Computed values

| Compound | Symmetry | System | Method | Remark | Result |
|---|---|---|---|---|---|
| ZnCoON | No. 129 | absolute temperature 300 K | r²SCAN | - | lattice thermal conductivity within one 100 nm grain (a) 12 W/(m K); lattice thermal conductivity within one 100 nm grain (b) 12 W/(m K); lattice thermal conductivity within one 100 nm grain (c) 5.2 W/(m K) |
| glaserite-type K3NaMo2O8 | No. 164 | - | r²SCAN | - | electronic permittivity 2.65; refractive index 1.63; birefringence 0.031; reflectance below the gap 0.057; electronic polarisability 20.1 Å³ per formula unit; highest polar longitudinal frequency 955 cm-1 |
| LiGaCl3 | Pnma | - | HSE06 | - | electronic permittivity 3.07; refractive index 1.75; birefringence 0.007; reflectance below the gap 0.075; electronic polarisability 11.0 Å³ per formula unit |
| Ge2AsS2 | No. 12 | - | r2SCAN+SOC | The undoped crystal's own electrons and holes change the coefficient by 10 μV/K or more up to 10²¹ per cm³ at 300 K, up to 10²¹ at 600 K and up to 10²¹ at 900 K, and the second set's often at heavier doping and lower temperature too. Those values hang on the overlap, and on giving electrons and holes the same relaxation time. r2SCAN can close a real gap. HSE06 gives these bands no gap | undoped Seebeck coefficient with scattering by density of states (300 K) 2 μV/K; undoped Seebeck coefficient with scattering by density of states (600 K) 4 μV/K; undoped Seebeck coefficient with scattering by density of states (900 K) 5 μV/K |
| MgTiTeO6 | No. 163 | absolute temperature 600 K | r²SCAN | - | median free path (heat carriers) 14 nm; median speed (heat carriers) 3.5 km/s; median lifetime (heat carriers) 3.8 ps |
| YSi3N5 | P212121 | - | r²SCAN | - | largest Pockels coefficient 0.31 pm/V; largest n3r 3.34 pm/V; largest n3r over the permittivity along the field 0.27 pm/V |
| InAsTe3 | No. 11 | conduction-band electrons | r2SCAN+SOC | The undoped crystal's own electrons and holes change the coefficient by 10 μV/K or more up to 10¹⁹ per cm³ at 300 K, up to 10²⁰ at 600 K and up to 10²⁰ at 900 K, and the second set's often at heavier doping and lower temperature too. Those values, of which some even have their sign reversed, hang on the overlap, and on giving electrons and holes the same relaxation time. r2SCAN can close a real gap. HSE06 gives these bands a gap of 0.09 eV | Seebeck coefficient at 900 K (doping 1e+18 per cm³) -71 μV/K; Seebeck coefficient at 900 K (doping 1e+19 per cm³) -75 μV/K; Seebeck coefficient at 900 K (doping 1e+20 per cm³) -105 μV/K; Seebeck coefficient at 900 K (doping 1e+21 per cm³) -74 μV/K |
| SnGe3S4 | No. 6 | conduction-band electrons | HSE06+SOC | - | Seebeck coefficient at 600 K (doping 1e+18 per cm³) -606 μV/K; Seebeck coefficient at 600 K (doping 1e+19 per cm³) -409 μV/K; Seebeck coefficient at 600 K (doping 1e+20 per cm³) -218 μV/K; Seebeck coefficient at 600 K (doping 1e+21 per cm³) -80 μV/K |